Calculated properties

Formula  System  Functional  Remark  Result
reaction NH2* + NH* → NH3* + N* on Mo/N-terminated β-Mo2N(001)  -  harmonic transition-state theory on r2SCAN+rVV10//rev-vdW-DF2  the same calculation in rev-vdW-DF2 missed its lab check on barriers  log10 k_fwd (s⁻¹ per site, unit coverages) at 200 °C 3.5; log10 k_fwd (s⁻¹ per site, unit coverages) at 300 °C 5.2; log10 k_fwd (s⁻¹ per site, unit coverages) at 400 °C 6.4
the reaction Al(N(CH3)2)(iPr-amd)* → Al(iPr-amd)* + N(CH3)2* on Al-terminated θ-CuAl2(001)  iPr-amd: N,N'-diisopropylacetamidinate  harmonic transition-state theory on r2SCAN+rVV10//rev-vdW-DF2  the same calculation in rev-vdW-DF2 missed its lab check on barriers  log10(kf/s⁻¹) at 200 °C 1.3; log10(kf/s⁻¹) at 300 °C 3.5; log10(kf/s⁻¹) at 400 °C 5.1; log10 of the reverse rate constant in s⁻¹ at 300 °C, per site at unit coverages 6.7
reaction SiN(CH3)2* + H* → HN(CH3)2* + Si* on Si-terminated CoSi2(111)  -  harmonic transition-state theory on r2SCAN+rVV10//rev-vdW-DF2  the same calculation in rev-vdW-DF2 missed its lab check on barriers  log10 k_fwd (s⁻¹ per site, unit coverages) at 200 °C -0.4; log10 k_fwd (s⁻¹ per site, unit coverages) at 300 °C 2.1; log10 k_fwd (s⁻¹ per site, unit coverages) at 400 °C 3.8; log10 of the reverse rate constant in s⁻¹ at 300 °C, per site at unit coverages 6.2
dissociation of adsorbed CH3OH into adsorbed CH2OH and H on CH2CHCH2-precovered Rh(111) (3.0 CH2CHCH2 per nm²)  slab area 1.01 × 10⁻¹⁴ cm² per cell  harmonic transition-state theory on optB88-vdW//rev-vdW-DF2  the same calculation in rev-vdW-DF2 missed its lab check on clean surfaces' barriers  log10(kf/s⁻¹) at 200 °C 4.1; log10(kf/s⁻¹) at 300 °C 5.4; log10(kf/s⁻¹) at 400 °C 6.3; log10 of the reverse rate constant in s⁻¹ at 300 °C, per site at unit coverages 7.2